Task: estimate the PBEsol on HSE06 geometries result for the (Vac<sub>Ga</sub> + Be<sub>Ga</sub>) complex in monoclinic Ga<sub>2</sub>O<sub>3</sub> (charge -1, spin 1/2, on the Ga site with 4 O at a mean 1.84 Å and the Ga site with 6 O at a mean 2.00 Å, about C1 symmetry, nucleus: Ga with 4 O at 1.80 to 1.97 Å, 2.78 Å from the atom with the most spin) (remark: this charge is never the stable one; the ground state is unsure).
Answer: quadrupole coupling eQVzz/h of ⁶⁹Ga 45.5 MHz and net spin on the atom (in its Voronoi cell) 0.000 electrons

Task: estimate the HSE06 result for As on N's site next to Mg on Ga's site in wurtzite GaN (P63mc) (charge 0, spin 1/2, about C3v symmetry, nucleus: Ga with 4 N at 1.94 to 1.95 Å, 4.64 Å from the atom with the most spin, mean of 6 alike).
Answer: quadrupole coupling eQVzz/h of ⁶⁹Ga 2.66 MHz, field-gradient asymmetry η 0.40, net spin on the atom (in its Voronoi cell) 0.001 electrons, net p spin on the atom (in its PAW sphere) 0.001 electrons and net d spin on the atom (in its PAW sphere) 0.001 electrons